First-principles data

Calculations on zinc substituting for hafnium near the interface of amorphous HfO2 on amorphous InGaZn4O7 (1.1 Å into the amorphous HfO2 from interface 2, at a site bonded to 6 O, Fermi level at the VBM of amorphous InGaZn4O7, against hcp Zn and hcp Hf) with hybrid DFT (HSE06) (remark: one site in one model; not converged with the cell's size; a hybrid's energy for a metal is a doubtful reference; not checked against measurements) yield an E_f (q = -2) of 11.46 eV.

With HISS, we obtain for interstitial F in amorphous In-Zn oxide (In:Zn = 2:1) (at a site where it rests at charge -1 as a fluoride ion, with F bonded to Zn at 2.07 Å, In at 2.18 Å, In at 2.47 Å, Fermi level at the conduction band minimum, against ½F2) (remark: a learned potential made the glass; not checked against measurements; one site in one model) an E_f (q = -1) of -3.76 eV.

Calculations on B-precovered Ru(10-15) (11.8 B per nm²) with adsorbed BH2 (1.35 nm² cell) with RPBE//rev-vdW-DF2 (remark: the same calculation in rev-vdW-DF2 missed its lab check on clean surfaces) yield an energy of formation from BH3(g) and H2(g) of -1.81 eV and a shift in adsorption energy vs. the clean surface (positive if weaker) of 0.39 eV.

Calculations on an extra carbon atom in an interstitial position near the SiO2/SiC(1-100) boundary (4H polytype) (1.1 Å into the amorphous SiO2 from interface 1, bonded to 1 C + 1 O at charge +2, bonded to 1 O at charge -2, Fermi level at the VBM of 4H-SiC, against graphite) with hybrid DFT (HSE06) (remark: one site in one model; includes a wider rearrangement of the stack; its rebonding leaves an atom further out short of a bond; not checked against measurements) yield an E_f (q = +1) of -0.27 eV, an E_f (q = 0) of 1.23 eV, an E_f (q = -1) of 4.00 eV and an E_f (q = -2) of 7.48 eV.

Calculations on SiFI on Si/Ti-terminated Ti5Si3(0001) with r²SCAN+rVV10//rev-vdW-DF2 (remark: the same calculation in rev-vdW-DF2 missed its lab check; run without spin, with rev-vdW-DF2's change with spin added; the program warned about an electronic state) yield a formation energy referenced to gas-phase HF, SiH4, HI and H2 of -3.96 eV.

With rev-vdW-DF2, we obtain for Al(acac)(CH3) adsorbed on Al/Cu-terminated η2-CuAl(001) (axes b < c < a) (acac: acetylacetonate) (remark: this method missed its lab check) a formation energy referenced to solid Al and gas-phase CH4, H2O and H2 of 1.96 eV.

With HISS, we obtain for interstitial O in amorphous InGaZnO4 (at a site where it rests at charge 0 as a peroxide ion, with O bonded to Ga at 1.88 Å, Zn at 2.07 Å, and O bonded to Zn at 2.00 Å, Zn at 2.22 Å, Fermi level at the conduction band minimum, against ½O2) (remark: a learned potential made the glass; not checked against measurements, and a related check on crystals missed; a single hole may be bound too weakly; one site in one model; includes a lasting rearrangement of the glass; a lower form of another sort isn't counted) an E_f (q = -1) of 0.02 eV.

With r²SCAN+rVV10//rev-vdW-DF2, we obtain for SiH2Cl on Co/Si-terminated CoSi(100) at an EtCp precoverage of 1.9 per nm² (1.56 nm² cell) (remark: the same calculation in rev-vdW-DF2 missed its lab check on clean surfaces; the slab's lower magnetic state isn't used) an E_f [SiH4(g)/HCl(g)/H2(g) reference] of -2.42 eV.

With hybrid DFT (HSE06), we obtain for O_i at the SiO2/Al0.25Ga0.75N interface for both polarities of Al0.25Ga0.75N (5.7 Å into the amorphous SiO2 from interface 2, the N face, (000-1), of Al0.25Ga0.75N against SiO2, bonded to 1 O + 1 Si at charge +1, bonded to 1 Ga + 1 Si at charge -2, Fermi level at the VBM of Al0.25Ga0.75N, against O2 molecules) (remark: one site in one model; not checked against measurements) an E_f (q = +1) of 0.97 eV and an E_f (q = 0) of 1.36 eV.

Calculations on SiH3 adsorbed on Si-terminated Mo3Si(110) precovered with 14.8 Si per nm² (1.35 nm² cell) with optB88-vdW//rev-vdW-DF2 (remark: the same calculation in rev-vdW-DF2 missed its lab check on clean surfaces; the surface itself rearranges; the layer has a lower arrangement that the search missed) yield an energy of formation from SiH4(g) and H2(g) of -0.55 eV and a shift in adsorption energy vs. the clean surface (positive if weaker) of 0.43 eV.

Calculations on Ru(C6H6) on Ru/Si-terminated RuSi(110) (CsCl type) with 14.4 Si/nm² precoverage (0.97 nm² cell) with rev-vdW-DF2 (remark: this method missed its lab check on clean surfaces; the surface itself rearranges) yield a formation energy E_f with respect to solid ruthenium and gaseous CH4 and H2 of 5.28 eV and a shift in adsorption energy vs. the clean surface (positive if weaker) of -0.55 eV.

Calculations on SiF2N(CH3)2 adsorbed on Si-terminated ZrSi2(021) (axes c < a < b) with RPBE//rev-vdW-DF2 (remark: the same calculation in rev-vdW-DF2 missed its lab check) yield a formation energy against CH4(g), NH3(g), SiH4(g), HF(g) and H2(g) of -0.64 eV.

Calculations on CH3CH2CHC(ads) on HfSi(210) (Si-term., b < c < a) with optB88-vdW//rev-vdW-DF2 (remark: the same calculation in rev-vdW-DF2 missed its lab check) yield an energy of formation from CH4(g) and H2(g) of 3.03 eV.

With r²SCAN+rVV10//rev-vdW-DF2, we obtain for CHCCHCC on the Al/Co-terminated (110) surface of CoAl at an initial I coverage of 3.3 atoms nm⁻² (0.91 nm² cell) (remark: the same calculation in rev-vdW-DF2 missed its lab check on clean surfaces; the slab's lower magnetic state isn't used) an energy of formation from CH4(g) and H2(g) of 7.36 eV and a shift in adsorption energy vs. the clean surface (positive if weaker) of 0.93 eV.

With r²SCAN+rVV10//rev-vdW-DF2, we obtain for H* on Si-terminated IrSi(011), axes b < a < c, pre-covered by 4.4 PF3*/nm² (1.57 nm² cell) (remark: the same calculation in rev-vdW-DF2 missed its lab check on clean surfaces) a formation energy with H2(g) as the reference state of -0.39 eV and a shift in adsorption energy vs. the clean surface (positive if weaker) of 0.14 eV.

Calculations on interstitial H near the interface of amorphous Al2O3 on SnO(001) (0.0 Å into the SnO from interface 1, bonded to 1 O at charge +1, bonded to 1 Sn at charge -1, Fermi level at the VBM of SnO, against H2 molecules) with HISS (remark: one site in one model; includes a wider rearrangement of the stack; the H stays a proton, with its electrons on the stack's own atoms; not checked against measurements) yield an E_f (q = 0) of 1.16 eV.